According to HSE06 hybrid DFT, La3LuBiSb3 in Amm2 (+0.75% biaxial strain in the (001) plane) has a mean density of states in a window of roughly ±0.2 eV centred on E_F of 0.072 states/eV per atom. According to PET-OMat-S+D3(BJ) (machine-learned potential), Ba4PbSeI2 in P2/m (ε_biax = -4.5% in the (001) plane, all other strains zero) has a total energy per atom referenced to zero strain of 27.68 meV per atom and an average in-plane normal stress (+ tensile, − compressive) of -2.550 GPa. According to DFT (PBEsol), chalcopyrite CuGaS2 (+0.75% [100] uniaxial strain) has a directional harmonic mean hole mass ⟨1/m_h*⟩⁻¹ of 0.343 m_e, a total energy per atom referenced to zero strain of 0.189 meV per atom and a σ_uniaxial (tensile > 0) of 0.488 GPa. In the lab, unstrained CuGaS2 (chalcopyrite, I-42d) shows a hole mass of 0.69 m_e. At the RPA@r2SCAN level, BSe in F-43m shows a total energy with respect to the R-3m structure of 1200 meV per atom. At the HSEsol level, Sc6Sn2As in P-62m shows a V/N of 22 Å³/atom. At the PET-MAD-S 1.6 (machine-learned potential) level, TiCu6Al5 in Cmmm (remark: doubtful: it relaxed to a cell whose proportions differ from the given one's by over 8%) shows a G_VRH of 40.32 GPa, a Hill-averaged Young's modulus of 109.3 GPa, a VRH Poisson's ratio of 0.356, a longitudinal acoustic velocity (polycrystalline average) of 5.519 km s⁻¹, a S-wave velocity of the polycrystalline material of 2.609 km s⁻¹ and a Debye temperature from elastic constants of 370.0 K. According to DFT (PBEsol), CaC2 in I4/mmm has a length of lattice vector a of 3.825 Å, a unit cell dimension c of 6.346 Å, a crystal density of 2.293 g/cm^3, an average nearest-neighbor distance of 1.688 Å and a minimum distance from Ca to any other atom of 2.542 Å. Experiment gives CaC2 (I4/mmm) a = 3.88, c = 6.38 Å (C11) and a density of 2.26 g/cm³. According to HSE06 hybrid DFT, Al6C3N2 in R-3m (-0.5% uniaxial strain along [1-100]) has a calculated bandgap energy of 0.3 eV. At the PET-OMat-S (machine-learned potential) level, BaSrPt2Zn3 in Cm shows a G_VRH of 24.51 GPa, a Hill-averaged Young's modulus of 64.35 GPa, a VRH Poisson's ratio of 0.313, a longitudinal acoustic velocity (polycrystalline average) of 3.296 km s⁻¹, a S-wave velocity of the polycrystalline material of 1.720 km s⁻¹ and a Debye temperature from elastic constants of 200.8 K. According to DFT-LDA, ordered Sn0.625Ge0.375O in I4mm has an electron effective mass of 0.30 m_e. According to rVV10, C50H48N6Se2 in P-1 (remark: doubtful) has a directional harmonic mean hole mass ⟨1/m_h*⟩⁻¹ of 2.494 m_e. At the TASK level, PbGeSeO6 in P312 (cell parameters taken from PbGeTeO6) shows a calculated smallest valence-to-conduction band gap at the same k-point of 2.735 eV. At the DFT (PBEsol) level, Co3Al4 in I4/mmm (+0.75% biaxial strain in the (001) plane) shows a length of lattice vector a of 3.014 Å, a unit cell dimension c of 19.12 Å, a crystal density of 5.443 g/cm^3, an average nearest-neighbor distance of 2.431 Å, a shortest Co–X distance (X in the first shell) of 2.380 Å and a maximum first-shell Co–neighbour separation r_max of 3.014 Å. According to r2SCAN+SOC, Sc4AuAg2In in R-3m has a V/N of 20 Å³/atom. At the r2SCAN meta-GGA level, YBiO2Se in Cmcm (-1.2% biaxial strain in the (100) plane) shows a directional harmonic mean hole mass ⟨1/m_h*⟩⁻¹ of 0.636 m_e, a total energy per atom referenced to zero strain of 2.855 meV per atom and an average in-plane normal stress (+ tensile, − compressive) of -2.157 GPa. According to r2SCAN meta-GGA, RhFeNi2O6 in R3 (R3 order with 50% unlike pairs) has a crystal density of 6.344 g/cm^3, an average nearest-neighbor distance of 1.939 Å, a length of lattice vector a of 4.983 Å and a unit cell dimension c of 27.17 Å.